Relaxed structures from a DFT study of interstitial O near the interface of SiO2 on the polar faces of GaN

They can include metastable forms and reference structures, such as a clean host or a free molecule. Learned potentials proposed many of the starting structures, and made any amorphous part.

A periodic cell (Ga79H6N75O74Si33), relaxed in r2SCAN:
267
Lattice="11.4786 0 0 -0.4415 11.4701 0 0.483 -0.349 25.1699" pbc="T T T"
N 2.313 8.848 0.427
N 8.469 7.201 0.497
N 4.605 11.113 0.594
N 9.396 4.178 0.683
N 6.26 4.882 0.734
N 3.232 5.733 0.701
N 0.132 6.482 0.692
N 5.419 8.015 0.669
N 1.903 0.459 0.84
N 1.032 3.461 0.824
N 10.722 9.563 0.811
N 7.733 10.36 0.831
N 10.334 1.179 0.882
N 7.204 1.92 0.87
N 4.122 2.72 0.953
Ga 8.028 5.43 1.249
Ga 10.269 7.734 1.232
Ga 4.082 9.349 1.211
Ga 3.731 0.881 1.345
Ga 11.148 4.736 1.324
Ga 1.891 7.062 1.254
Ga 7.205 8.554 1.305
Ga 1.04 10.088 1.312
Ga 6.768 0.113 1.379
Ga 8.988 2.414 1.398
Ga 2.779 3.995 1.426
Ga 5.005 6.207 1.352
Ga 0.577 1.701 1.488
Ga 5.892 3.18 1.503
Ga 9.468 10.885 1.484
N 8.077 5.489 3.247
N 1.907 7.045 3.239
N 10.27 7.773 3.221
N 4.102 9.317 3.214
N 6.763 0.121 3.339
N 3.692 0.888 3.326
N 8.964 2.406 3.345
N 11.187 4.719 3.276
N 4.99 6.263 3.293
N 7.194 8.543 3.259
N 1.033 10.067 3.275
N 0.597 1.672 3.408
N 5.882 3.182 3.416
N 2.788 3.975 3.358
N 9.431 10.834 3.407
Ga 9.424 4.2 3.876
Ga 6.305 4.992 3.935
Ga 3.223 5.771 3.942
Ga 0.129 6.516 3.891
Ga 8.521 7.28 3.89
Ga 5.423 8.051 3.919
Ga 2.36 8.813 3.926
Ga 10.756 9.533 3.945
Ga 1.926 0.373 3.961
Ga 10.305 1.156 4.014
Ga 7.206 1.9 4.002
Ga 4.102 2.675 4
Ga 1.024 3.466 3.985
Ga 7.646 10.317 3.968
Ga 4.557 11.078 3.959
N 9.45 4.178 5.803
N 1.915 0.371 5.915
N 7.194 1.923 5.942
N 1.031 3.446 5.916
N 6.3 5.007 5.891
N 3.236 5.762 5.888
N 0.128 6.511 5.869
N 8.513 7.296 5.862
N 5.437 8.05 5.894
N 2.362 8.821 5.889
N 10.759 9.539 5.901
N 7.646 10.324 5.924
N 4.563 11.088 5.923
N 10.311 1.14 5.96
N 4.108 2.692 5.952
Ga 8.111 5.471 6.274
Ga 8.969 2.432 6.529
Ga 11.179 4.712 6.516
Ga 1.907 7.033 6.504
Ga 10.271 7.775 6.547
Ga 9.428 10.803 6.55
Ga 6.77 0.136 6.575
Ga 3.671 0.891 6.556
Ga 0.615 1.661 6.563
Ga 5.886 3.229 6.57
Ga 2.776 3.988 6.555
Ga 4.988 6.277 6.579
Ga 7.193 8.552 6.582
Ga 4.122 9.311 6.577
Ga 1.027 10.072 6.573
O 8.452 5.08 8.05
N 1.891 7.052 8.431
N 6.765 0.175 8.534
N 3.659 0.898 8.509
N 0.632 1.65 8.525
N 8.966 2.362 8.461
N 5.865 3.259 8.52
N 2.759 4.002 8.497
N 11.233 4.679 8.466
N 4.912 6.3 8.536
N 10.236 7.781 8.505
N 7.174 8.634 8.546
N 9.447 10.776 8.504
N 4.128 9.321 8.552
N 1.022 10.084 8.551
Ga 10.31 1.111 9.032
Ga 0.135 6.507 9.018
Ga 4.077 2.716 9.077
Ga 2.339 8.791 9.144
Ga 4.559 11.133 9.137
Ga 1.929 0.382 9.232
Ga 7.183 1.976 9.155
Ga 1.045 3.431 9.197
Ga 9.562 4.041 9.161
N 7.79 5.738 9.171
Ga 3.167 5.787 9.185
Ga 5.46 8.029 9.219
Ga 10.764 9.524 9.223
Ga 7.667 10.39 9.192
Ga 8.498 7.458 9.336
Ga 6.079 4.997 9.376
N 10.253 1.172 10.911
N 0.218 6.523 10.883
N 4.001 2.752 10.96
N 7.133 1.976 11.107
N 9.411 4.172 11.066
N 3.215 5.775 11.111
N 2.381 8.802 11.093
N 7.742 10.387 11.148
N 4.549 11.153 11.124
N 0.932 3.421 11.221
N 1.942 0.402 11.29
N 8.533 7.354 11.303
N 5.492 8.05 11.251
N 10.81 9.489 11.259
N 6.146 4.949 11.365
Ga 4.136 9.341 11.487
Ga 11.137 4.836 11.635
Ga 6.806 0.178 11.731
Ga 0.453 1.569 11.713
Ga 8.937 2.407 11.698
Ga 8.022 5.454 11.655
Ga 10.373 7.601 11.74
Ga 9.551 10.901 11.707
Ga 3.754 1.043 11.754
Ga 5.716 3.116 11.795
Ga 2.741 4.002 11.804
Ga 1.892 7.007 11.795
Ga 1.107 10.036 11.92
Ga 4.889 6.281 12.025
Ga 7.258 8.648 11.962
O 10.674 6.007 13.093
O 10.96 0.311 13.216
O 4.849 2.028 13.234
H 2.77 3.974 13.329
H 1.681 6.969 13.305
O 6.653 -0.099 13.482
O 8.949 1.986 13.456
O 8.194 5.267 13.471
O 7.345 8.972 13.748
O 1.457 9.779 13.67
O 4.76 6.431 13.839
Si 9.573 5.559 14.221
Si 9.831 0.924 14.283
Si 7.053 10.403 14.451
Si 4.918 2.434 14.831
O 8.494 11.133 14.796
O 6.02 3.644 14.873
O 10.077 4.248 15.001
O 3.108 8.101 14.983
Si 2.361 9.531 14.963
O 3.538 10.664 14.954
Si 3.893 6.703 15.172
O 9.566 6.836 15.227
O 3.464 2.925 15.336
O 2.791 5.505 15.366
O 10.59 1.684 15.491
O 0.943 3.545 15.705
O 5.39 1.228 15.785
O 6.081 10.288 15.756
Si 10.861 3.217 15.958
Si 2.462 4.037 15.956
O 7.333 5.845 16.001
Si 4.703 11.106 16
Si 6.745 4.32 16.161
O 1.505 9.658 16.314
Si 8.486 6.946 16.411
O 4.755 6.812 16.58
O 7.869 3.3 16.71
O 8.162 8.523 16.661
O 10.47 9.884 16.858
O 5.594 4.453 17.3
O 10.318 3.347 17.496
O 2.617 4.088 17.542
Si 0.464 9.625 17.518
Si 8.993 9.653 17.492
O 4.173 10.814 17.498
O 8.079 10.973 17.688
O 9.09 6.453 17.833
Si 5.246 5.938 17.876
Si 8.784 3.203 18.055
O 0.519 8.186 18.287
O 0.861 10.817 18.56
O 6.586 6.436 18.689
O 8.534 1.82 18.835
Si 2.724 4.861 18.939
O 4.048 5.803 18.948
Si 4.836 -0.164 19.024
Si 7.973 0.316 18.995
Si 8.122 5.974 19.048
O 9.36 9.204 19.015
O 6.381 0.281 19.138
O 8.326 4.365 19.099
O 1.436 5.809 19.185
O 3.95 1.174 19.283
Si 0.98 7.312 19.576
O 2.855 3.663 19.996
O 3.995 10.063 20.01
Si 1.159 -0.136 20.096
O 2.264 8.042 20.231
O 1.622 1.397 20.335
Si 3.097 2.104 20.311
O 8.108 11.075 20.341
O 8.597 6.631 20.436
Si 9.399 10.11 20.368
O 10.656 11.115 20.518
O 11.223 7.158 20.634
Si 2.85 9.374 20.939
O 1.644 10.443 21.071
Si 9.761 7.371 21.283
O 9.451 8.951 21.479
O 3.963 2.192 21.672
O 5.366 0.033 22.315
O 3.252 8.928 22.457
Si 4.847 1.468 22.794
O 9.665 6.747 22.803
O 5.741 8.951 23.384
O 4.935 4.463 23.491
O 11.075 4.584 23.52
O 2.341 5.031 23.539
O 1.134 7.641 23.49
O 6.064 2.23 23.56
O 9.8 2.216 23.601
O 8.379 4.403 23.617
O 6.983 6.551 23.64
O 1.143 1.179 23.711
O 7.802 -0.257 23.783
O 4.285 6.903 23.784
O 8.324 8.625 23.831
Si 2.302 8.692 23.77
O 9.926 10.637 23.803
Ga 5.614 10.69 23.762
O 3.72 1.015 23.942
Ga 0.778 5.891 23.901
Si 8.538 7.039 23.927
O 1.65 10.189 23.87
Si 9.808 3.756 24.026
Ga 6.618 3.997 23.951
Ga 10.878 0.877 24.078
Si 3.789 5.373 24.073
Si 5.745 7.552 24.068
Si 2.329 0.267 24.249
Si 8.459 10.162 24.229
H 7.647 1.531 25.014
H 1.534 3.048 24.971
H 11.153 9.34 24.965
H 4.679 2.391 25.107

A periodic cell (Ga79H6N75O74Si33), relaxed in r2SCAN:
267
Lattice="11.4786 0 0 -0.4415 11.4701 0 0.483 -0.349 25.1699" pbc="T T T"
N 2.305 8.851 0.424
N 8.463 7.207 0.491
N 5.411 8.023 0.648
N 4.6 11.114 0.59
N 9.389 4.179 0.673
N 6.249 4.883 0.718
N 3.217 5.732 0.68
N 0.127 6.481 0.681
N 1.894 0.463 0.838
N 1.02 3.464 0.827
N 10.716 9.572 0.805
N 7.729 10.365 0.826
N 10.327 1.183 0.886
N 7.205 1.914 0.853
N 4.099 2.719 0.936
Ga 8.02 5.431 1.229
Ga 1.884 7.063 1.248
Ga 10.27 7.741 1.214
Ga 4.076 9.349 1.207
Ga 3.722 0.881 1.345
Ga 11.137 4.74 1.323
Ga 4.989 6.215 1.319
Ga 7.194 8.561 1.291
Ga 1.034 10.092 1.311
Ga 6.762 0.112 1.379
Ga 8.98 2.42 1.399
Ga 2.768 4.001 1.424
Ga 0.57 1.704 1.493
Ga 5.878 3.165 1.46
Ga 9.46 10.889 1.487
N 8.067 5.494 3.225
N 4.965 6.275 3.25
N 1.902 7.047 3.235
N 10.278 7.784 3.199
N 7.181 8.55 3.24
N 4.098 9.316 3.213
N 6.758 0.119 3.34
N 3.682 0.886 3.325
N 11.174 4.725 3.279
N 1.03 10.071 3.275
N 0.586 1.678 3.414
N 8.954 2.417 3.35
N 5.864 3.155 3.368
N 2.778 3.978 3.358
N 9.422 10.841 3.412
Ga 6.265 4.976 3.844
Ga 8.525 7.299 3.843
Ga 9.412 4.21 3.876
Ga 3.22 5.774 3.944
Ga 0.127 6.523 3.887
Ga 5.42 8.042 3.913
Ga 2.356 8.813 3.925
Ga 10.752 9.541 3.941
Ga 1.917 0.377 3.964
Ga 10.292 1.165 4.022
Ga 7.193 1.903 3.997
Ga 4.093 2.675 3.994
Ga 1.013 3.474 3.991
Ga 7.637 10.314 3.972
Ga 4.549 11.077 3.958
N 6.235 4.974 5.747
N 9.422 4.21 5.831
N 8.541 7.321 5.795
N 1.903 0.38 5.919
N 7.182 1.922 5.942
N 4.09 2.688 5.949
N 1.008 3.46 5.925
N 3.239 5.763 5.895
N 0.133 6.519 5.868
N 5.445 8.03 5.897
N 2.363 8.822 5.891
N 10.758 9.556 5.898
N 7.64 10.311 5.933
N 4.557 11.082 5.925
N 10.288 1.162 5.972
Ga 8.059 5.499 6.129
Ga 8.944 2.46 6.543
Ga 11.159 4.731 6.529
Ga 1.915 7.031 6.508
Ga 10.278 7.787 6.531
Ga 6.766 0.129 6.572
Ga 3.663 0.89 6.556
Ga 0.6 1.67 6.567
Ga 5.874 3.243 6.554
Ga 2.764 3.991 6.556
Ga 5.019 6.242 6.582
Ga 7.209 8.517 6.579
Ga 4.131 9.297 6.574
Ga 1.028 10.077 6.572
Ga 9.42 10.814 6.55
O 7.432 5.492 7.819
N 1.912 7.041 8.44
N 6.776 0.141 8.535
N 3.649 0.89 8.511
N 0.607 1.663 8.53
N 8.927 2.469 8.478
N 5.838 3.226 8.521
N 2.724 4.001 8.503
N 11.147 4.708 8.48
N 10.263 7.801 8.495
N 9.438 10.807 8.506
N 4.954 6.258 8.57
N 7.218 8.537 8.558
N 4.144 9.303 8.552
N 1.028 10.088 8.552
Ga 10.269 1.168 9.031
Ga 0.148 6.518 9.025
Ga 4.051 2.712 9.078
N 8.095 5.526 9.111
Ga 2.346 8.788 9.143
Ga 4.556 11.123 9.133
Ga 1.913 0.39 9.229
Ga 7.165 1.957 9.155
Ga 0.99 3.454 9.194
Ga 9.443 4.169 9.245
Ga 3.19 5.771 9.197
Ga 5.471 8.003 9.225
Ga 10.763 9.545 9.216
Ga 7.676 10.338 9.186
Ga 8.558 7.37 9.348
Ga 6.166 4.954 9.372
N 10.234 1.179 10.913
N 0.218 6.516 10.895
N 3.995 2.747 10.966
N 7.13 1.957 11.108
N 3.22 5.761 11.124
N 2.382 8.796 11.093
N 7.744 10.36 11.141
N 4.544 11.144 11.121
N 0.916 3.425 11.223
N 9.397 4.181 11.181
N 1.932 0.402 11.29
N 8.54 7.303 11.312
N 5.494 8.037 11.257
N 10.806 9.487 11.259
N 6.181 4.935 11.384
Ga 4.138 9.331 11.489
Ga 6.806 0.156 11.724
Ga 3.748 1.034 11.748
Ga 0.441 1.572 11.708
Ga 8.924 2.398 11.727
Ga 11.135 4.839 11.674
Ga 9.546 10.9 11.701
Ga 5.715 3.098 11.796
Ga 2.73 3.99 11.811
Ga 8.015 5.443 11.814
Ga 1.898 7.002 11.8
Ga 10.38 7.601 11.754
Ga 1.106 10.033 11.919
Ga 4.893 6.267 12.025
Ga 7.267 8.625 11.954
O 10.681 6.044 13.125
O 10.946 0.307 13.214
O 4.873 2.029 13.239
H 2.744 3.94 13.337
H 1.694 6.965 13.31
O 6.656 -0.149 13.471
O 8.919 1.961 13.482
O 8.204 5.31 13.606
O 7.377 8.94 13.743
O 1.468 9.771 13.667
O 4.767 6.419 13.842
Si 9.822 0.906 14.295
Si 9.624 5.579 14.287
Si 7.062 10.367 14.448
Si 4.952 2.43 14.838
O 8.495 11.107 14.806
O 6.049 3.647 14.889
O 10.143 4.24 15.004
O 3.114 8.091 14.991
Si 2.368 9.523 14.966
O 3.544 10.658 14.959
Si 3.898 6.69 15.175
O 9.63 6.831 15.316
O 3.501 2.917 15.351
O 2.795 5.49 15.361
O 10.588 1.666 15.5
O 0.978 3.491 15.727
O 6.084 10.253 15.749
O 5.427 1.212 15.775
Si 10.89 3.191 15.973
Si 2.487 4.02 15.964
Si 4.719 11.093 15.997
O 7.352 5.858 16.053
Si 6.768 4.327 16.179
O 1.505 9.654 16.312
Si 8.508 6.953 16.461
O 4.759 6.795 16.586
O 7.897 3.309 16.721
O 8.169 8.53 16.677
O 10.471 9.9 16.863
O 5.612 4.447 17.318
O 10.34 3.337 17.508
O 2.642 4.093 17.549
Si 0.465 9.631 17.518
Si 8.996 9.667 17.501
O 4.191 10.817 17.498
O 8.073 10.982 17.698
Si 5.255 5.932 17.889
O 9.102 6.477 17.89
Si 8.804 3.205 18.07
O 0.514 8.192 18.288
O 0.867 10.822 18.559
O 6.588 6.431 18.715
O 8.544 1.824 18.849
Si 2.73 4.868 18.944
Si 4.838 -0.155 19.025
Si 7.973 0.324 19.009
O 4.057 5.807 18.961
O 9.364 9.215 19.021
O 8.344 4.366 19.115
Si 8.122 5.975 19.082
O 6.381 0.296 19.152
O 1.44 5.817 19.177
O 3.946 1.18 19.274
Si 0.979 7.317 19.575
O 2.85 3.67 20.003
O 3.991 10.072 20.008
Si 1.159 -0.128 20.094
O 2.26 8.051 20.231
O 1.62 1.405 20.33
Si 3.096 2.11 20.307
Si 9.403 10.118 20.375
O 8.107 11.077 20.353
O 8.587 6.63 20.475
O 10.656 11.127 20.516
O 11.222 7.154 20.633
Si 2.847 9.382 20.939
O 1.641 10.453 21.072
Si 9.768 7.376 21.295
O 9.465 8.958 21.485
O 3.964 2.193 21.665
O 5.366 0.033 22.306
O 3.245 8.937 22.458
Si 4.844 1.465 22.787
O 9.681 6.758 22.818
O 5.738 8.954 23.36
O 4.93 4.467 23.472
O 11.072 4.578 23.51
O 2.334 5.035 23.512
O 1.128 7.642 23.486
O 6.058 2.23 23.554
O 9.791 2.213 23.594
O 8.374 4.404 23.605
O 6.983 6.557 23.627
O 1.137 1.186 23.712
O 7.797 -0.254 23.775
O 4.281 6.905 23.769
O 8.316 8.632 23.824
Si 2.291 8.697 23.768
O 9.923 10.643 23.801
Ga 5.61 10.69 23.756
O 3.715 1.008 23.93
Ga 6.612 3.999 23.934
Ga 0.771 5.889 23.891
Si 8.535 7.048 23.923
O 1.635 10.191 23.87
Si 9.803 3.755 24.017
Si 5.741 7.558 24.048
Ga 10.873 0.882 24.081
Si 3.78 5.375 24.052
Si 2.321 0.269 24.247
Si 8.456 10.169 24.224
H 7.666 1.512 24.997
H 1.521 3.049 24.974
H 11.147 9.36 24.961
H 4.633 2.387 25.09

A periodic cell (Ga79H6N75O74Si33), relaxed in r2SCAN:
267
Lattice="11.4786 0 0 -0.4415 11.4701 0 0.483 -0.349 25.1699" pbc="T T T"
N 2.308 8.855 0.422
N 8.467 7.204 0.505
N 4.601 11.119 0.581
N 9.388 4.192 0.688
N 6.256 4.89 0.734
N 3.231 5.745 0.706
N 0.124 6.488 0.704
N 5.418 8.019 0.671
N 1.892 0.471 0.83
N 1.015 3.48 0.83
N 10.716 9.569 0.81
N 7.732 10.364 0.83
N 10.323 1.195 0.884
N 7.203 1.935 0.882
N 4.117 2.733 0.95
Ga 10.262 7.742 1.242
Ga 4.078 9.354 1.2
Ga 3.725 0.89 1.32
Ga 8.021 5.438 1.261
Ga 1.886 7.071 1.252
Ga 7.207 8.557 1.307
Ga 1.035 10.098 1.3
Ga 6.765 0.119 1.359
Ga 8.988 2.438 1.415
Ga 2.767 4.008 1.418
Ga 11.129 4.749 1.35
Ga 5.007 6.212 1.361
Ga 0.57 1.715 1.481
Ga 5.887 3.196 1.513
Ga 9.465 10.899 1.476
N 1.907 7.054 3.237
N 10.263 7.784 3.232
N 4.099 9.323 3.201
N 6.761 0.12 3.317
N 3.683 0.893 3.3
N 11.154 4.734 3.309
N 8.066 5.503 3.253
N 4.999 6.264 3.307
N 7.201 8.543 3.259
N 1.03 10.076 3.26
N 0.592 1.691 3.401
N 8.968 2.448 3.367
N 5.876 3.197 3.431
N 2.77 3.991 3.35
N 9.431 10.857 3.398
Ga 1.916 0.383 3.94
Ga 3.225 5.781 3.935
Ga 0.131 6.532 3.895
Ga 8.519 7.273 3.921
Ga 5.427 8.063 3.905
Ga 2.356 8.824 3.915
Ga 10.753 9.551 3.931
Ga 7.651 10.32 3.947
Ga 4.552 11.087 3.932
Ga 10.301 1.179 4.009
Ga 7.21 1.895 3.972
Ga 4.078 2.68 3.965
Ga 1.006 3.485 3.986
Ga 9.385 4.249 3.953
Ga 6.326 5.005 3.977
N 1.893 0.384 5.891
N 7.202 1.896 5.9
N 4.065 2.686 5.908
N 1.007 3.475 5.92
N 9.382 4.256 5.907
N 6.319 5.001 5.95
N 3.248 5.774 5.886
N 0.144 6.529 5.87
N 8.526 7.293 5.882
N 5.446 8.068 5.878
N 2.361 8.834 5.878
N 10.762 9.57 5.883
N 7.66 10.323 5.901
N 4.556 11.098 5.894
N 10.302 1.174 5.957
Ga 6.772 0.111 6.538
Ga 3.646 0.883 6.525
Ga 8.951 2.46 6.516
Ga 5.862 3.186 6.454
Ga 2.765 4.005 6.539
Ga 11.159 4.742 6.532
Ga 1.923 7.047 6.504
Ga 10.295 7.807 6.521
Ga 9.431 10.831 6.536
Ga 0.609 1.682 6.557
Ga 8.082 5.535 6.582
Ga 4.998 6.298 6.557
Ga 7.21 8.557 6.56
Ga 4.121 9.325 6.551
Ga 1.027 10.088 6.564
N 5.722 2.776 8.34
N 8.929 2.468 8.447
N 1.958 7.049 8.434
N 6.791 0.028 8.489
N 3.588 0.836 8.471
N 0.627 1.687 8.517
N 2.733 4.032 8.485
N 11.143 4.731 8.478
N 8.137 5.626 8.536
N 4.983 6.395 8.514
N 10.331 7.842 8.473
N 7.232 8.557 8.534
N 4.117 9.357 8.52
N 1.029 10.092 8.539
N 9.46 10.832 8.49
Ga 10.295 1.196 9.014
Ga 3.923 2.633 9.042
Ga 0.188 6.534 9.005
Ga 7.255 1.781 9.104
Ga 9.362 4.242 9.144
Ga 2.35 8.807 9.143
Ga 4.545 11.155 9.121
Ga 1.894 0.379 9.245
Ga 0.981 3.486 9.187
Ga 3.252 5.787 9.193
Ga 8.617 7.369 9.204
Ga 5.455 8.152 9.206
Ga 10.781 9.575 9.209
Ga 7.716 10.322 9.18
O 6.198 3.725 9.333
Ga 6.413 5.517 9.373
N 10.268 1.223 10.894
N 4.031 2.792 10.928
N 0.254 6.55 10.874
N 7.172 1.939 11.054
N 9.374 4.239 11.084
N 3.277 5.802 11.115
N 2.4 8.833 11.093
N 7.769 10.407 11.125
N 4.551 11.204 11.085
N 0.943 3.468 11.211
N 8.575 7.338 11.184
N 5.503 8.135 11.233
N 10.828 9.531 11.242
N 1.964 0.444 11.292
Ga 5.836 3.311 11.289
N 6.295 5.209 11.326
Ga 4.142 9.416 11.501
Ga 11.137 4.872 11.617
Ga 6.798 0.189 11.733
Ga 0.473 1.609 11.696
Ga 8.943 2.439 11.678
Ga 10.407 7.648 11.69
Ga 9.564 10.943 11.688
Ga 3.798 1.102 11.828
Ga 2.779 4.029 11.807
Ga 8.103 5.537 11.833
Ga 1.929 7.03 11.789
Ga 7.303 8.665 11.895
Ga 1.125 10.076 11.927
Ga 4.922 6.378 12.038
O 10.662 6.064 13.08
O 10.95 0.323 13.199
O 4.686 1.838 13.294
H 2.784 3.956 13.33
H 1.72 6.949 13.296
O 8.921 1.974 13.429
O 6.176 11.234 13.445
O 8.221 5.319 13.604
O 7.445 8.913 13.697
O 1.465 9.754 13.667
O 4.759 6.497 13.845
Si 9.807 0.918 14.263
Si 9.647 5.584 14.277
Si 7.072 10.323 14.42
Si 4.891 2.333 14.819
O 8.477 11.118 14.762
O 5.991 3.57 14.86
O 10.165 4.232 14.96
Si 2.345 9.501 14.982
O 3.563 10.582 14.965
O 3.019 8.037 15.054
Si 3.878 6.679 15.19
O 2.828 5.433 15.346
O 9.635 6.81 15.329
O 3.476 2.848 15.412
O 10.558 1.664 15.483
O 0.969 3.471 15.718
O 6.101 10.19 15.724
O 5.436 1.156 15.79
Si 10.882 3.184 15.954
Si 2.483 3.981 15.975
O 7.338 5.803 16.028
Si 4.739 11.037 15.993
Si 6.722 4.27 16.137
O 1.471 9.694 16.313
Si 8.485 6.901 16.455
O 4.751 6.784 16.59
O 7.864 3.269 16.692
O 8.145 8.478 16.681
O 10.438 9.867 16.861
O 5.58 4.419 17.289
O 10.312 3.342 17.479
Si 0.435 9.622 17.519
Si 8.967 9.621 17.503
O 4.217 10.758 17.501
O 2.591 4.089 17.56
O 8.033 10.929 17.692
Si 5.241 5.9 17.88
O 9.084 6.427 17.882
Si 8.777 3.177 18.037
O 0.512 8.178 18.28
O 0.823 10.808 18.57
O 6.574 6.391 18.709
O 8.551 1.786 18.81
Si 4.832 -0.177 19.018
Si 7.957 0.299 18.994
Si 2.711 4.852 18.954
O 4.045 5.779 18.958
O 9.351 9.188 19.025
O 8.312 4.319 19.1
Si 8.106 5.929 19.077
O 6.367 0.3 19.159
O 1.427 5.806 19.204
O 3.919 1.148 19.259
Si 0.967 7.31 19.577
O 2.836 3.648 20.005
O 3.991 10.057 20.015
Si 1.138 -0.147 20.107
O 2.249 8.042 20.233
O 1.604 1.387 20.341
Si 3.084 2.085 20.3
O 8.093 11.061 20.342
Si 9.382 10.095 20.378
O 8.582 6.582 20.469
O 10.641 11.094 20.546
O 11.206 7.161 20.632
Si 2.843 9.371 20.939
O 1.638 10.44 21.075
Si 9.746 7.354 21.29
O 9.416 8.931 21.485
O 3.967 2.175 21.651
O 5.363 0.03 22.315
O 3.246 8.925 22.458
Si 4.845 1.467 22.787
O 9.671 6.744 22.818
O 5.745 8.95 23.381
O 4.926 4.46 23.499
O 11.075 4.581 23.525
O 1.123 7.645 23.497
O 6.06 2.232 23.555
O 9.784 2.223 23.607
O 8.374 4.411 23.62
O 2.335 5.04 23.552
O 6.983 6.551 23.644
O 1.13 1.188 23.706
O 7.8 -0.255 23.787
O 4.287 6.905 23.784
O 8.324 8.623 23.838
Si 2.292 8.698 23.767
O 9.924 10.642 23.806
Ga 5.613 10.689 23.756
O 3.712 1.024 23.935
Ga 6.614 4.001 23.95
Ga 0.767 5.896 23.911
Si 8.538 7.037 23.934
O 1.643 10.196 23.866
Si 9.802 3.764 24.032
Ga 10.866 0.886 24.077
Si 3.785 5.38 24.078
Si 5.747 7.553 24.069
Si 2.319 0.277 24.239
Si 8.458 10.162 24.229
H 7.655 1.559 25.025
H 1.506 3.081 24.976
H 11.143 9.338 24.962
H 4.683 2.415 25.105
